{"compound": "β-Si3N4(0001) with surface densities of 6.0 nm⁻² for NH2 and 6.0 nm⁻² for NH", "system": "band of the scissor of NH2 bonded to Si (2 modes per cell) at the reacting site before the step N-H* + SiH3(NiPr2) → N-SiH3* + HNiPr2, simulation cell of 1.5 nm²", "method": "PBEsol", "remark": "not checked against measurements", "integrated IR absorption intensity per cell, polarised along the surface normal [km/mol]": 58}
{"compound": "Si–C bond-breaking reaction between H2O and the organosilicate low-k model compound Si(OSiH3)(OH)2-CH3 in the aqueous phase", "system": "extra explicit H2O: 3, medium: pure water, mechanism: associative", "method": "ωB97M-V/C-PCM//B3LYP-D4", "remark": "this method missed its lab check; in ωB97M-V/SMD it lies below a neighboring minimum, so is no barrier from that side", "free energy of TS1 with respect to the isolated reactants at 25 °C (Si–O formation with 2 H transfers) [kJ mol⁻¹]": 110.1}
{"compound": "CCHCHCH(C)O adsorbed on Ru(10-11)", "method": "RPBE//rev-vdW-DF2", "remark": "the same calculation in rev-vdW-DF2 missed its lab check", "E_form (ref. CH4(g), H2O(g), H2(g)) [eV]": 6.77}
{"compound": "appearance of I⁺ from gaseous SnBrI3 under electron impact (co-products: SnBrI2 + 2 e⁻)", "method": "PBE0-D3(BJ)//ωB97X-D3(BJ)", "remark": "not checked against measurements", "thermodynamic threshold energy at 0 K [eV]": 12.64}
{"compound": "model native oxide of Mo: a-MoO3, 4.1 OH nm⁻²", "system": "reaction MoCl5 → MoCl4* + Cl* at a full inhibitor layer of 3-hexyne (bound by hexyne + H* → C6H11*; 2.7 per nm²), A = 1.46 nm², P = 10 Pa", "method": "transition-state theory on r2SCAN+rVV10", "remark": "not checked against measurements; a product has no bond to the surface, and might desorb; a surface atom is drawn up, over an unknown barrier; an unconfirmed saddle; may be too low, as electrons probably enter the slab's coarsely sampled conduction band; one patch of a glass that a learned potential made; the product can fall back, so it assumes a further step that takes 1 s; with estimated vibrations", "log10 of the net rate per site in s⁻¹ at 250 °C, ignoring competing reactions": 0.7, "log10 of the net rate per site in s⁻¹ at 400 °C, ignoring competing reactions": -2.7, "log10 of the net rate per site in s⁻¹ at 550 °C, ignoring competing reactions": -4.8}
{"compound": "a-InGaZnO (In:Ga:Zn = 1:1:2)", "system": "O atom (neighbours Ga at 1.85 Å (which has 3 O), Zn at 2.00 Å (4 O), Zn at 2.12 Å (5 O), In at 2.26 Å (6 O); 3.03 Å from the defect) at an O vacancy (charge +1; the missing O was bonded to 2 In, 1 Ga and 1 Zn; nearest metals Ga at 1.9 Å, In at 2.1 Å, Zn at 2.5 Å, In at 2.7 Å and Ga at 3.0 Å)", "method": "LAK on r2SCAN geometries", "remark": "a learned potential made the glass; this form is never the stable one in HSE06", "s-orbital spin population in the atom's PAW sphere [electrons]": 0.004, "p component of the local spin magnetization in the PAW sphere [electrons]": 0.045}
{"compound": "isolated neutral Nb–W diatomic system", "system": "lowest electronic state found, unrestricted calculation", "method": "scalar-relativistic r2SCAN", "⟨S^2⟩ at 0.8 Å separation": 0.76, "⟨S^2⟩ at 0.9 Å separation": 0.75, "⟨S^2⟩ at 1 Å separation": 0.75, "⟨S^2⟩ at 1.1 Å separation": 0.75, "⟨S^2⟩ at 1.2 Å separation": 0.75, "⟨S^2⟩ at 1.3 Å separation": 0.75}
{"compound": "adsorbate-free α-Al2O3(0001)", "system": "ordered monolayer of the alcohol C8H18O (R-OH → RO* + H*, R = octyl, H* on a surface anion), grafting density 5.11 molecules/nm², 1 per simulation cell", "method": "rev-vdW-DF2", "tail gauche bond count [per cell]": 0, "⟨N_bonds⟩ (molecule–surface) [per molecule]": 1, "bond length between the molecule's anchoring O atom and the substrate Al [Å]": 1.71}
{"compound": "a-SiO2 with a surface OH coverage of 4.1 per nm²", "system": "GeCl4 adsorbed, supercell area of 1.45 nm²", "method": "rev-vdW-DF2//r2SCAN+rVV10", "remark": "not checked against measurements; one patch of a glass that a learned potential made; the reference surface relaxed to a lower form; the slab has a lower form", "molecular ΔE_ads (negative for binding) [eV]": -0.56}
{"compound": "the reaction CHC* → C2* + H* on Pt(111)", "method": "RPBE//rev-vdW-DF2", "transition-state energy relative to the adsorbed reactant [eV]": 1.62}
{"compound": "gaseous ZrCl2(OtBu)⁻", "system": "singlet, anion of: (tert-butoxo)dichlorozirconium", "method": "r2SCAN-D4//ωB97X-D3(BJ)", "ΔE_elec(triplet − singlet) [eV]": 0.06}
{"compound": "gallium arsenide (GaAs)", "space_group": "#216", "system": "lithium interstitial at an intrinsic-type stacking fault with (111) fault plane, net charge +1 e", "method": "HSE06 on r2SCAN geometries (VASP)", "remark": "not checked against measurements; a relaxation didn't converge; uncertain by about 0.005 eV from the potential step across the fault", "minimum segregation energy over sites in the planar fault, for the side of the polar fault on which the defect has the lower energy, negative if bound to the fault [eV]": -0.020}
{"compound": "PF3 adsorbed on P-precovered Rh(111) with 5.1 P atoms per nm²", "system": "A = 1.57 nm²", "method": "rev-vdW-DF2", "remark": "the surface itself rearranges", "sum of net atomic Bader charges over the adsorbate [e]": 0.05, "change in work function due to adsorption [eV]": 0.05, "highest harmonic wavenumber of the adsorbate [cm^-1]": 815}
{"compound": "MeCHO adsorbed on amorphous HfO2 with 6.7 OH per nm²", "system": "molecular adsorption, coverage 0.84 nm⁻²", "method": "r2SCAN+rVV10", "remark": "not checked against measurements; one small patch, and a learned potential made the glass; a bond of the surface opens", "electronic adsorption energy ΔE_ads, exothermic negative [eV]": -1.23}
{"compound": "TiN", "space_group": "Fm-3m", "system": "He migration by the interstitial mechanism, under 1 bar of He, as if the solution stayed dilute and no compound formed", "method": "RPBE + harmonic transition-state theory on rescaled r2SCAN geometries and vibrations", "remark": "not checked against measurements", "log10 permeability in atoms/(m·s) at 100 °C": -63.1, "log10 permeability in atoms/(m·s) at 400 °C": -27.7, "log10 permeability in atoms/(m·s) at 800 °C": -11.4}
{"compound": "NiAl(110) + 8.7 I/nm² (adsorbed on the bare surface)", "system": "removal of one surface atom as Ni(g), cell area 0.92 nm²", "method": "RPBE//r2SCAN+rVV10", "remark": "not checked against measurements; a rebuilt layer, which a real surface needn't reach; an upper bound", "minimum removal energy over the sites sampled, any ligands coming from the surface [eV]": 4.69}
{"compound": "bare Cu(111) versus methylated amorphous SiO2 (a model of SiOCH), with 2.8 Si-CH3 and 1.4 OH per nm²", "system": "initial uptake of TiBr4 after the inhibitor (dimethylamino)trimethylsilane (100 Pa; a full layer wherever it stays), precursor at 10 Pa", "method": "transition-state theory on rev-vdW-DF2//r2SCAN+rVV10 (no better than guessing on published processes)", "remark": "this method missed its lab check on sticking probabilities; first steps on ideal surfaces, not a film's selectivity; one patch of a glass that a learned potential made; the limits are for a further step that takes 1 s or no time; the slab may have a lower form; this approach missed its lab check on selectivity; uptake on Cu(111) is rough", "lower estimate of log10 of the relative uptake rate, Cu(111) vs. SiOCH, at T = 250 °C": 4.9, "lower estimate of log10 of the relative uptake rate, Cu(111) vs. SiOCH, at T = 400 °C": 1.1, "lower estimate of log10 of the relative uptake rate, Cu(111) vs. SiOCH, at T = 550 °C": -1.4, "upper limit of log10 of the uptake rate on Cu(111) over that on SiOCH at 250 °C": 9.3, "upper limit of log10 of the uptake rate on Cu(111) over that on SiOCH at 400 °C": 8.1, "upper limit of log10 of the uptake rate on Cu(111) over that on SiOCH at 550 °C": 7.3}
{"compound": "SbClBr + Cl channel of gas-phase SbCl2Br dissociation", "method": "B2GP-PLYP-D3(BJ)//ωB97X-D3(BJ)", "remark": "not checked against measurements", "bond dissociation energy (BDE) at 0 K [eV]": 3.28}
{"compound": "gas-phase dissociative ionization e⁻ + thd → (CH3)3CCCHC(O)C(CH3)3⁺ + O + 2 e⁻", "system": "parent molecule: the neutral radical of the 2,2,6,6-tetramethyl-3,5-heptanedionato ligand", "method": "B2GP-PLYP-D3(BJ)//ωB97X-D3(BJ)", "remark": "not checked against measurements", "thermodynamic threshold energy at 0 K [eV]": 12.09}
{"compound": "amorphous HfO2 on amorphous InGaZnO4", "system": "Zn atom (bonded to 4 O at 1.93 to 2.19 Å; 0.1 Å into the amorphous HfO2 from the interface) in a stack", "method": "r2SCAN ΔSCF on HSE06 geometries", "remark": "atoms' shifts narrowly missed their lab check; one small model of the interface; the band offset between the layers probably has the wrong sign", "Zn 2p core-level shift with respect to the mean binding energy in the a-InGaZnO4 interior [eV]": -0.65}
{"compound": "diamond cubic silicon", "space_group": "#227", "system": "Au on a lattice site, charge 0, spin 1/2, about C1 symmetry, nucleus: Si with 4 Si at 2.35 to 2.36 Å, 3.81 Å from the atom with the most spin", "method": "DD-PBE0 on HSE06 geometries", "remark": "not the lowest state that a search found; the ground state is unsure; the isotropic part lacks core polarization", "isotropic ²⁹Si hyperfine parameter A_iso [MHz]": -19.0, "²⁹Si dipolar hyperfine coupling T (A∥ = a_iso + 2T) [MHz]": -4.51}
{"compound": "α-gallium nitride", "system": "defect pair of H at an interstitial site and a Mg-on-Ga substitution, charge 0, atom: N with 1 H at 1.03 Å, 3 Ga at 2.02 to 2.03 Å and 1 Mg at 2.16 Å, 1.0 Å from the defect", "method": "PBEsol ΔSCF on r2SCAN geometries", "remark": "such values missed their lab check", "N 1s core-level binding energy shift from the defect-free crystal [eV]": 0.96}
{"compound": "O-site Cl in amorphous Ga-Zn mixed oxide ([Ga]:[Zn] = 1:2)", "system": "E_F = E_C, relative to ½Cl2 and ½O2, O site with Zn neighbors at 1.90, 1.92, 1.95 and 2.04 Å in the pristine host", "method": "r2SCAN", "remark": "a learned potential made the glass; not checked against measurements; one site in one model", "E^f (q = -1) [eV]": 2.57}
{"compound": "CH3CCHCCH2 adsorbed on Al/Sc-terminated Al3Sc(111)", "method": "rev-vdW-DF2", "smallest bond length between C of the adsorbate and Sc of the surface [Å]": 2.37, "smallest bond length between C of the adsorbate and Al of the surface [Å]": 2.02, "smallest bond length between H of the adsorbate and Sc of the surface [Å]": 2.15, "r_max(C–C), adsorbate-internal bonds [Å]": 1.53}